{"compound": "MgZn3O2S2", "space_group": "Pmm2", "method": "SevenNet-0 (machine-learned potential)", "remark": "doubtful: the cell and its end members may not have kept one structure", "enthalpy of mixing ΔH_mix from the Pmmn end members Mg2OS and Zn2OS [meV per atom]": -40.50}
{"compound": "ZnMg3O2S2", "space_group": "Pmm2", "method": "DFT (r2SCAN)", "remark": "doubtful: the cell and its end members may not have kept one structure", "enthalpy of mixing ΔH_mix from the Pmmn end members Mg2OS and Zn2OS [meV per atom]": -30.13}